MACE-MPA-0 (machine-learned potential) run on NaCl-type BaTe, uniaxial [001] strain of +3.6% finished: elastic strain energy = 10.90 meV atom⁻¹, tension-positive uniaxial stress = 2.040 GPa
r2SCAN meta-GGA run on ZrHfS4, sheet, biaxially strained in plane by +6% finished: elastic strain energy = 77.33 meV atom⁻¹, average in-plane stress σ2D (+ tensile, − compressive) = 4.778 N/m
CHGNet 0.3.0 (machine-learned potential) run on ZrHfCN in R3m, No. 160, biaxially strained by -3.6% in the (10-10) plane finished: elastic strain energy = 33.98 meV atom⁻¹, average in-plane normal stress (+ tensile, − compressive) = -13.17 GPa
PET-OMAD-S (machine-learned potential) run on Al4ZnPt in I422, No. 97, +1.6% strain along [001], no Poisson relaxation finished: elastic strain energy = 2.253 meV atom⁻¹, tension-positive uniaxial stress = 2.712 GPa
rigid-ion Morse (force field) run on Ti2ZrBa3O9 in Cmmm, No. 65, uniaxial [100] strain of -1.6% finished: elastic strain energy = 2.880 meV atom⁻¹, tension-positive uniaxial stress = -4.320 GPa
GGA-PBE run on ZnMgO2 in P3m1, No. 156, biaxially strained by +2.4% in the (0001) plane finished: elastic strain energy = 7.967 meV atom⁻¹, average in-plane normal stress (+ tensile, − compressive) = 4.230 GPa
r2SCAN meta-GGA run on Ge3Si5C4 in Pm, No. 6, biaxially strained by +1.6% in the (100) plane, cell otherwise fixed (remark: doubtful) finished: elastic strain energy = 5.917 meV atom⁻¹
GGA-PBE run on KNO3 in R3m, +1% uniaxial strain along [1-100] finished: elastic strain energy = 0.056 meV atom⁻¹, tension-positive uniaxial stress = 0.248 GPa
SevenNet-l3i5 (machine-learned potential) run on Ge3Sn in R3m, No. 160, uniaxial [11-20] strain of +3% finished: elastic strain energy = 3.645 meV atom⁻¹, tension-positive uniaxial stress = 1.450 GPa
PET-OMat-S (machine-learned potential) run on InAlO3 in R3c, +2% biaxial strain in the (0001) plane, other dimensions held finished: elastic strain energy = 12.22 meV atom⁻¹, average in-plane normal stress (+ tensile, − compressive) = 8.903 GPa
MACE-MPA-0+D3(BJ) (machine-learned potential) run on Na2ClBr in R-3m, No. 166, biaxially strained by +2% in the (10-10) plane, cell otherwise fixed finished: elastic strain energy = 3.177 meV atom⁻¹, average in-plane normal stress (+ tensile, − compressive) = 1.026 GPa
MACE-MPA-0+D3(BJ) (machine-learned potential) run on wurtzite-derived ZnSiN2, uniaxial [100] strain of -1.5% finished: elastic strain energy = 2.119 meV atom⁻¹, tension-positive uniaxial stress = -4.330 GPa
GGA-PBEsol run on C14 Laves phase Fe2Ti, +3% strain along [11-20], no Poisson relaxation (remark: doubtful) finished: elastic strain energy = 10.19 meV atom⁻¹
DFT-LDA run on Al2In4N4AsP in Cm, No. 8, +3% strain along [010], no Poisson relaxation finished: elastic strain energy = 8.317 meV atom⁻¹, tension-positive uniaxial stress = 5.188 GPa
r2SCAN meta-GGA run on AlNi in C2/m, No. 12, biaxially strained by +2% in the (010) plane, cell otherwise fixed (remark: doubtful) finished: elastic strain energy = 10.55 meV atom⁻¹
AM05 run on MoW2N3 in P3m1, No. 156, biaxially strained by -2% in the (0001) plane (remark: doubtful) finished: elastic strain energy = 13.74 meV atom⁻¹